First-principles data

MgRh<sub>2</sub>Bi<sub>4</sub> in R-3m, (10-11) facet, 11.6 Å thick film by r²SCAN => surface energy 0.68 J/m²
AgZnTe<sub>2</sub> in I-42d, (110) facet, 4.4 Å thick film by GGA-PBEsol => work function 5.55 eV
YFe2GeP in I4mm, neutral Y vacancy, 25-atom cell, from the pure elements by WC (remark: doubtful: it includes the strain energy of another functional's geometry) => formation energy 4.53 eV
SrPt4ZnSb in P-1, neutral Pt vacancy (site 2 of 4), 42-atom cell by r²SCAN+SOC => density of states within about 0.4 eV of the Fermi level 0.352 states/eV per atom
Li<sub>2</sub>MgCdBi<sub>2</sub> in P-4m2, Ag-on-Mg substitution (Ag<sub>Mg</sub>), 1 out of 4 by GGA-PBEsol => calculated gap between filled and empty levels 0.000 eV
Ga5NAs4 in Imm2, neutral As vacancy (site 2 of 2), 30-atom cell, from the pure elements by r²SCAN => formation energy 3.07 eV
BaYB<sub>12</sub> in Fm-3m, neutral Y interstitial (Y<sub>i</sub>), 56-atom supercell, elemental reference states by r²SCAN+D3(BJ) => formation energy 4.37 eV
BaSr2Cu3As3 in R32 by HSE => shear modulus (Hill average) 39.21 GPa, Young's modulus (Hill average) 95.82 GPa, highest zone-centre vibration of the computed cell 216.0 cm⁻¹, energy of mixing from SrCuAs and BaCuAs in the P-6m2 structure 8.396 meV/atom, Poisson's ratio (Hill average) 0.222, longitudinal speed of sound in a polycrystal 4.392 km/s
In<sub>4</sub>PAs<sub>3</sub> in P222<sub>1</sub>, Si-on-As substitution (Si<sub>As</sub>) (site 3 of 3), 1 out of 12 by SOGGA (remark: doubtful) => net spin moment of the cell 0.191 μB, largest spin moment on one atom 0.026 μB
In<sub>2</sub>Ga<sub>3</sub>AsSb<sub>4</sub> in Imm2, (100) facet, 6.6 Å thick film by GGA-PBEsol (remark: doubtful) => work function 4.55 eV
La2FeAlO6 in I4/m, (100) surface, 8.1 Å film by WC (remark: not the ground state; doubtful: it includes the strain energy of another functional's geometry) => surface energy 1.25 J/m²
FrCu<sub>3</sub>S<sub>2</sub> in P-3m1, neutral antisite S on the Cu sublattice (S<sub>Cu</sub>), 36 atoms/cell by HSE => calculated widest gap near the Fermi level 2.184 eV, calculated gap between filled and empty levels 0.000 eV, largest spin moment on one atom 0.226 μB
Cs<sub>2</sub>VF<sub>4</sub> in I4/mmm, (100) facet, 10.6 Å thick film by HSE03 (remark: not the ground state; doubtful: it includes the strain energy of another functional's geometry) => surface energy 0.35 J/m²
Sb<sub>3</sub>Te<sub>2</sub>S in P-3m1, neutral B interstitial defect (B<sub>i</sub>), 48-atom supercell, elemental reference states by r²SCAN+D4 (remark: doubtful) => formation energy 2.53 eV
HfNiZn<sub>11</sub> in P-1, neutral Zn vacancy (V<sub>Zn</sub>) (next to 1 Hf, 1 Ni and 12 Zn), 26-atom supercell, elemental reference states by AM05 (remark: doubtful: it includes the strain energy of another functional's geometry) => formation energy 1.32 eV
Pb<sub>2</sub>HgF<sub>6</sub> in Immm, (110) facet, 10.0 Å thick film by PET-MAD-S 1.6 (machine-learned potential) => surface energy 0.26 J/m²
TaWMo2Se8 in Imm2, Sc substituting for Mo, 1 in 4 by r²SCAN+D3(BJ)-ATM (remark: doubtful: the cells may differ in a second way, such as a distortion that only some of them made, so their differences needn't come from the stated change) => density of states within about 0.4 eV of the Fermi level 0.471 states/eV per atom
B2 RhAl in Pm-3m by GGA-PBEsol => bulk modulus 213 GPa
Ni<sub>4</sub>Au<sub>2</sub>Sn<sub>7</sub>, film with its surfaces parallel to the (001) planes, ca. 8 Å thick, in the ordered crystal's own setting by HSEsol => density of states within about 0.2 eV of the Fermi level 0.490 states/eV per atom
LuScZrO<sub>5</sub> in Cmc2<sub>1</sub>, neutral Lu vacancy (V<sub>Lu</sub>), 32-atom supercell, elemental reference states by HSE => formation energy 14.29 eV
HfTiTeS2Se in P1 by DFT-LDA (remark: doubtful: it includes the strain energy of another functional's geometry) => formation energy -1.32 eV per atom
K<sub>2</sub>PbO<sub>3</sub> in Cmc2<sub>1</sub>, Sc-on-Pb substitution (Sc<sub>Pb</sub>), 1 out of 6 by r²SCAN+rVV10 => substitution energy -4.85 eV
Cs<sub>2</sub>LiAgBr<sub>3</sub>Cl in P4mm by r²SCAN => mean electron effective mass 0.35 electron masses
Pu2Ni2Sn in P4/mbm, (100) surface, 7.0 Å film by DFT-LDA (remark: not the ground state) => work function 3.24 eV